We ran r²SCAN on Zn$_2$CaBaGe$_2$ (P$\bar{3}$m1) and found that its volume is 24.4 Å³/atom. We ran DFT-LDA on HgMgO$_2$ (R$\bar{3}$m) and found that its formation energy from the elements is -1.83 eV atom⁻¹. We ran r2SCAN+SOC on HfCdN$_2$ (R$\bar{3}$m) (biaxially strained by -1.6% in the (0001) plane) and found that its energy relative to the unstrained structure is 9.507 meV atom⁻¹ and its mean biaxial stress (tension positive) is -7.681 GPa. When Fe$_2$BaPAs (I4mm) is calculated with PET-OMat-S (machine-learned potential), the formation energy from the elements is -0.68 eV atom⁻¹. When La$_2$SrF$_8$ (C2/m) is calculated with GGA-PBEsol, the formation energy from the elements is -4.04 eV atom⁻¹. We ran r²SCAN on Mn$_2$ScSi$_2$ (I4/mmm) (remark: doubtful) and found that its modulus of rigidity (Hill average) is 78.66 GPa, its Hill-averaged Young's modulus is 196.3 GPa, its elastic tensor component C$_{11}$ is 196.7 GPa, its elastic tensor component C$_{12}$ is 116.6 GPa, its elastic tensor component C$_{13}$ is 75.63 GPa and its elastic tensor component C$_{33}$ is 240.2 GPa. When Zn$_2$TiHf (Fm$\bar{3}$m) is calculated with HSE, the volume is 16.7 Å³/atom. When NiFe$_7$N$_2$ (I4/mmm) is calculated with GGA-PBEsol, the lowest Γ-point phonon frequency excluding acoustic modes (imaginary reported as negative) is 93.12 cm^-1. We ran r²SCAN on Si$_6$GeCSn$_4$ (C2) (biaxially strained by +1.2% in the (001) plane) and found that its first-shell Sn bond distance (max.) is 2.630 Å and its lattice strain perpendicular to the (001) planes is -1.021 %. We ran DFT-LDA on ZnSnTe$_2$ (P3m1) and found that its elastic tensor component C$_{44}$ is 7.49 GPa and its ν (Hill average) is 0.306. We ran HSE on NaCdP (P4/nmm) and found that its volume is 22.2 Å³/atom. When gray selenium (applied [0001]–[1$\bar{1}$00] shear of +2.25%) is calculated with rev-vdW-DF2, the lowest Γ-point phonon frequency excluding acoustic modes (imaginary reported as negative) is 114.3 cm^-1. When Hg$_2$MgTe$_3$ (Imm2) is calculated with r²SCAN, the volume is 34.9 Å³/atom. We ran PET-OMAD-S+D3(BJ) (machine-learned potential) on TiHf$_2$Se$_3$S$_3$ (P1) and found that its lowest Γ-point phonon frequency excluding acoustic modes (imaginary reported as negative) is 66.34 cm^-1. We ran HSE on CuIrCa (Imma) (using the CaIrPd cell parameters) and found that its theoretical bandgap energy is 0.00 eV. We ran revTPSS on Al$_2$Ru (Fddd) (8 GPa) and found that its volume is 13.2 Å³/atom. We ran DD-RSH-CAM+SOC on Ta$_2$Pb$_3$O$_8$ (R$\bar{3}$m) (using the Ba$_3$Ta$_2$O$_8$ cell parameters) and found that its theoretical bandgap energy is 4.98 eV. We ran GGA-PBEsol on Nb$_2$V$_2$CN$_3$ (P4mm) and found that its volume is 9.7 Å³/atom. When Mo$_5$Ti (Cmmm) (using the VMo$_5$ cell parameters) is calculated with r²SCAN, the density of states within about 0.2 eV of the Fermi energy is 0.434 states/eV per atom. We ran HSE06+D3(BJ) on TiHfSe$_4$ (C2/m) and found that its volume is 22.0 Å³/atom. When GaAgGeSe$_4$ (I$\bar{4}$) is calculated with GGA-PBEsol, the Debye characteristic temperature from elastic data is 216.8 K. We ran MS-B86bl on Zn$_3$YCa$_2$ (P4/mmm) and found that its formation energy from the elements is -0.25 eV atom⁻¹. When La$_4$O (Pm$\bar{3}$m) (biaxially strained by -1.6% in the (110) plane) is calculated with HSE, the theoretical bandgap energy is 0.00 eV. When ZnCd$_2$CaTe$_4$ (R3m) is calculated with HISS, the lowest Γ-point phonon frequency excluding acoustic modes (imaginary reported as negative) is 17.34 cm^-1.